Simulation summary

We ran hybrid DFT (HSE06) on N_O-Nb_Hf in m-hafnia (charge +1, spin 1/2, on the O site with 3 Hf at a mean 2.08 Å, about C1 symmetry, nucleus: O with 3 Hf at 2.17 to 2.27 Å and 1 Nb at 2.20 Å, 2.85 Å from the atom with the most spin) (remark: this charge is never the stable one) and found that its isotropic ¹⁷O hyperfine coupling a is -7.88 MHz, its axial ¹⁷O hyperfine coupling b (A∥ = a + 2b) is -3.87 MHz, its quadrupole coupling eQVzz/h of ¹⁷O is -1.70 MHz, its field-gradient asymmetry η is 0.55, its net spin on the atom (in its Voronoi cell) is 0.022 electrons and its net s spin on the atom (in its PAW sphere) is 0.001 electrons.

When Pt_Al in α-aluminum oxide (R-3c, No. 167) (charge -2, spin 1/2, about C1 symmetry, nucleus: O with 3 Al at 1.81 to 1.84 Å and 1 Pt at 2.01 Å, 2.01 Å from the atom with the most spin) is calculated with DD-PBE0 on HSE06 geometries (remark: this charge is never the stable one), the isotropic ¹⁷O hyperfine coupling a is -7.58 MHz, the axial ¹⁷O hyperfine coupling b (A∥ = a + 2b) is -7.17 MHz, the quadrupole coupling eQVzz/h of ¹⁷O is 1.75 MHz and the net spin on the atom (in its Voronoi cell) is 0.045 electrons.

When Ge_Zr-Ge_Zr in monoclinic zirconium dioxide (charge -1, spin 1/2, about C1 symmetry, nucleus: O with 3 Zr at 2.13 to 2.24 Å and 1 Ge at 2.41 Å, 2.41 Å from the atom with the most spin) is calculated with r2SCAN on HSE06 geometries (remark: this charge is never the stable one; in a test radical the isotropic part was over 25% off the all-electron value), the isotropic ¹⁷O hyperfine coupling a is -53.1 MHz and the axial ¹⁷O hyperfine coupling b (A∥ = a + 2b) is -12.3 MHz.